First-principles data

Formula, Case, Method, "R_C–Si (product, shorter of two bonds formed) [Å]", Length of the longer of the two newly formed C–Si bonds in the product [Å]
otherwise H-covered 4H-SiC(000-1) with bilayer steps, "reaction C2H2(g) → C2H2* (addition to dangling bonds; one C atom bonds to each site) at two neighbouring atoms of a step's edge (bare Si and bare Si), 2.62 nm² cell", r2SCAN+rVV10, 1.92, 1.92